First-principles data

HSEsol run on ZnAlGaP2I2, 2D sheet (remark: doubtful) finished: electron affinity = 3.40 eV
DFT (PBE) run on BiScSeTe2, 2D sheet finished: electron affinity = 4.64 eV
DFT (PBEsol) run on CaBrCl (space group P2/m), (110) surface, 10.6 Å film finished: electron affinity = 2.35 eV
revPBE+D3(BJ) run on 4H-SnS2 (space group P63mc), sheet, 5 layers (remark: doubtful) finished: electron affinity = 5.59 eV [measured: SnS2 (P-3m1): electron affinity 4.16 eV (single crystal, 300 K, slight surface contamination, possible band bending, XPS and IPES)]
DFT-LDA run on InGaAlAs3 (space group P63mc), (10-10) surface, 10.6 Å film finished: electron affinity = 4.16 eV
DFT (PBE) run on Mg2ZnO3(001) (space group I4/mmm, no. 139), 12.7-Å-thick slab finished: electron affinity = 2.26 eV
PBE0@PBE run on AlBN2, (11-20)-oriented film, with a thickness of about 7 Å, orientation given in the ordered crystal's own axes finished: electron affinity = 1.81 eV
DFT (PBE) run on HfZrO4(010) (space group P2_1/m, no. 11), 3.6-Å-thick slab finished: electron affinity = 2.56 eV
BLYP+D3(BJ) run on ilmenite-type MgSnO3(0001), 19.0-Å-thick slab finished: electron affinity = 3.13 eV
DFT (PBEsol) run on MgZnSe2(11-20) (space group R3m, no. 160), 8.2-Å-thick slab finished: electron affinity = 3.73 eV
DFT (PBEsol) run on rhombohedral LiNbO3(11-20) (space group R3c, no. 161), 7.6-Å-thick slab finished: electron affinity = 4.62 eV [measured: LiNbO3 (R3c): electron affinity 1.5 eV]
rev-vdW-DF2 run on SnGe(110) (space group F-43m, no. 216), H-terminated 6.6 Å slab finished: electron affinity = 4.05 eV
DFT (PBE) run on TiSnSe4(110) (space group Imma, no. 74), 8.0-Å-thick slab finished: electron affinity = 5.52 eV
DFT (PBE) run on SnIrO4 (space group I41md), (110) surface, 9.3 Å film finished: electron affinity = 6.22 eV
rev-vdW-DF2 run on SnGeS2 (space group Pmc21), sheet, 3 layers (remark: doubtful) finished: electron affinity = 4.47 eV
PBE+D3(BJ) run on As2Si3O9 (space group P6_3/m, no. 176), 2D sheet, 1-layer-thick film finished: electron affinity = 1.50 eV
DFT (PBEsol) run on MgS(10-10) (space group P6_3mc, no. 186), 7.0-Å-thick slab finished: electron affinity = 3.91 eV
HSE06 hybrid DFT run on PbGeSSe(100) (space group Pmn2_1, no. 31), 4.1-Å-thick slab finished: electron affinity = 3.38 eV
r2SCAN+D3(BJ) run on orthorhombic CaCl2(010) (space group Pnnm, no. 58), 13.0-Å-thick slab finished: electron affinity = 2.22 eV
PBE+D3 run on In3Al2As5(100) (space group Imm2, no. 44), 8.4-Å-thick slab finished: electron affinity = 3.81 eV
r2SCAN+rVV10 run on HfTiSe4 (space group C2/m, no. 12), 2D sheet, 2L finished: electron affinity = 5.45 eV
HSEsol run on SnGe2Se3(010) (space group Cm, no. 8), 6.0-Å-thick slab finished: electron affinity = 3.89 eV
HSE06 hybrid DFT run on PdCdO3(010) (space group Cc, no. 9), 21.3-Å-thick slab finished: electron affinity = 6.87 eV
PW91 run on MgZnO2, (010)-oriented film, film thickness ca. 11 Å, Miller–Bravais indices {10-10} in the hexagonal parent, Sn substitution at the outermost Mg positions finished: electron affinity = 3.28 eV